First-principles data

r²SCAN+rVV10 gives Ta2NiAl3 (R-3m) a volume of 14.5 Å³ per atom.
r²SCAN gives Zn3CdMg2O6 (#156) (+1.6% biaxial strain in (10-10), no Poisson relaxation) a mean nearest-neighbour distance of 2.153 Å, a shortest bond length from Zn to its first coordination sphere of 2.136 Å and a longest Zn–X distance (X = first-shell neighbor) of 2.188 Å.